First-principles data

[r²SCAN+rVV10 with HSE06 band edges] GaSb (100)/P (010) heterojunction: valence-band offset (GaSb minus P) = 0.275 eV, conduction-band offset (GaSb minus P) = 0.496 eV
[r²SCAN+rVV10 with HSE06 band edges] BeF2 (10-10)/AlF3 (01-12) heterojunction: valence-band offset (BeF2 minus AlF3) = 0.0804 eV, conduction-band offset (BeF2 minus AlF3) = 0.400 eV
[r²SCAN+rVV10 with HSE06 band edges] P63/mmc WS2(0001) on P4/ncc Sr3SiO5(110): valence-band offset (WS2 minus Sr3SiO5) = -0.169 eV, conduction-band offset (WS2 minus Sr3SiO5) = -4.28 eV
[r²SCAN+rVV10 with HSE06 band edges] CaMnO3 (010)/Gd2Ti2O7 (100) heterojunction (remark: 4f levels left out): valence-band offset (CaMnO3 minus Gd2Ti2O7) = 0.849 eV, conduction-band offset (CaMnO3 minus Gd2Ti2O7) = -1.73 eV